Calculated properties

transition-state theory on RPBE with r2SCAN+rVV10's prefactor predicts that a lone iridium adatom at a B step on Ir(111) whose edge has aluminum in every second site (remark: the same calculation in r2SCAN+rVV10 missed its lab check on barriers; the adatom is metastable, as it's lower once it enters or rearranges the surface; the added element's arrangement is assumed) has a rate per path of hopping on the terrace (25 °C) of 1.1e+07 s⁻¹, a rate per path of hopping on the terrace (100 °C) of 1.3e+08 s⁻¹, a rate per path of hopping on the terrace (250 °C) of 2.1e+09 s⁻¹ and a rate per path of hopping on the terrace (400 °C) of 1e+10 s⁻¹.
DFT-PBEsol predicts that the band of the Hf-O stretch of OH bonded to Hf (mixed with the bend of OH bonded to Hf; the 2nd highest in wavenumber of 3 such; one mode per cell) at the reacting site before the step Hf-O-H* + TiCl4 → Hf-O-TiCl3* + HCl (earlier: HfCl4 binds at O-H and loses Cl as HCl, then H2O replaces the grafted group's Cl with OH, releasing HCl (three times)) on α-cristobalite SiO2(101) surface with 4.9 single silanol groups per nm² (cell area 1.6 nm²) (remark: such values missed their lab check in r2SCAN+rVV10; less sure, as it couples to atoms that were held) has a harmonic wavenumber of 618 cm-1.
r2SCAN+rVV10 gives an As dangling bond (backed by one As, one Ga and one In) near the interface of Al2O3 on As-terminated In0.5Ga0.5As(001) (1.3 Å into the In0.5Ga0.5As from interface 1, the upper As-terminated (001) face of In0.5Ga0.5As against Al2O3, total charge 0, reaction: among the atoms of As• + HCl, a step that breaks Al-O and Cl-H and forms As-H, Al-Cl, O-Al, O-Al, Al-O and Al-Cl) (remark: one path at one site in one model; a more direct path may be much lower; may include a change elsewhere in the stack; the start is hardly a minimum; not checked against measurements) a forward barrier of 0.02 eV.
DFT-r2SCAN predicts that cubic SiC (silicon carbide) [F-43m, No. 216] (under uniaxial strain perpendicular to (100), in-plane lattice parameters fixed) (remark: past the first instability in r2SCAN) has a lowest phonon frequency (over a small supercell's wavevectors without the translations, negative if imaginary, at 33% tensile strain) of -3.51 THz.
harmonic transition-state theory on rev-vdW-DF2 gives the dissociation of adsorbed MoO2Br2 into adsorbed MoO2Br and Br on Al-precovered Mo(321) (5.4 Al atoms per nm²) (surface cell area 1.11 nm²) (remark: this method missed its lab check on clean surfaces' barriers; it may split as it lands; may be too fast, as any rise to the separated fragments isn't counted) a log10 of the forward rate constant in s⁻¹ (200 °C) of 8.4, a log10 of the forward rate constant in s⁻¹ (300 °C) of 9.2 and a log10 of the forward rate constant in s⁻¹ (400 °C) of 9.7.
G0W0@ωB97X-D3(BJ)//ωB97X-D3(BJ) gives gaseous NbCl5(CO) (name: carbonylpentachloroniobium) (remark: not checked against measurements) a binding energy of occupied level 7 (counted from the highest, with levels of like energy grouped) of 13.9 eV, a binding energy of occupied level 8 (counted from the highest, with levels of like energy grouped) of 14.3 eV, a binding energy of occupied level 9 (counted from the highest, with levels of like energy grouped) of 16.9 eV, a binding energy of occupied level 10 (counted from the highest, with levels of like energy grouped) of 18.0 eV, a binding energy of occupied level 11 (counted from the highest, with levels of like energy grouped) of 20.8 eV and a binding energy of occupied level 12 (counted from the highest, with levels of like energy grouped) of 24.8 eV.
BEEF-vdW on rescaled rev-vdW-DF2 geometries predicts that outward diffusion of B at the Si-terminated tetragonal WSi2(112) surface (1.2 B atoms/nm², from its most stable site up to 2.15 Å deep to that on the surface) (remark: not checked against measurements) has an overall barrier (without zero-point energy) of 0.81 eV.
HSE06 ΔSCF on r2SCAN geometries predicts that an In atom (neighbours O at 1.98, 2.05 and 2.06 Å; nearest metal Ga at 3.29 Å; 2.38 Å from the defect) at an O vacancy (charge +2; the missing O was bonded to 2 In and 2 Zn; nearest metals In at 2.4 Å, In at 2.4 Å, Zn at 2.6 Å, Zn at 3.4 Å and Zn at 3.5 Å) in amorphous In-Ga-Zn oxide (In:Ga:Zn = 2:1:3) (remark: not checked against measurements; a learned potential made the glass; without the cell's charged background, about 0.2 eV higher per unit of positive charge) has a core-level In 3d binding-energy shift (relative to its element's mean in the defect-free film) of 1.46 eV.
r2SCAN ΔSCF on r2SCAN+rVV10 geometries predicts that a C atom (bonded to 3 H and C) of intact adsorbed EtSH on pristine (101) facet of anatase TiO2 (at a coverage of 0.86/nm²) (remark: its lab check passed, but had no case like this) has a core-level C 1s binding energy (from the vacuum level of the adsorbate-free surface, calibrated to one measured line) of 290.41 eV.
harmonic transition-state theory on r2SCAN+rVV10//rev-vdW-DF2 predicts that Ta(NH)I4* → Ta(NH)I3* + I* on the N-terminated ε-TaN(10-11) surface (remark: the same calculation in rev-vdW-DF2 missed its lab check on barriers; a pose with a barely broken bond is lower) has a log10 of the backward rate constant in s⁻¹ (300 °C, per site at unit coverages) of 8.5.
DFT-HSE06 predicts that copper on the lanthanum site (Cu_La) in hexagonal lanthanum oxide [P-3m1, No. 164] (charge +1, spin 1/2, about C1 symmetry, nucleus: Cu with 4 O at 1.84 to 1.88 Å and 2 La at 3.21 Å, part of the defect, 3.65 Å from the atom with the most spin) (remark: not checked against measurements; a lower, rearranged state exists) has a quadrupole coupling eQVzz/h of ⁶³Cu of 75.7 MHz and a field-gradient asymmetry η of 0.10.
CCSD(T)//ωB97X-D3(BJ) gives the gas-phase dissociative ionization e⁻ + SiEt4 → SiEt3 + C2H5⁺ + 2 e⁻ (remark: not checked against measurements) a thermochemical threshold energy at 0 K of 11.87 eV.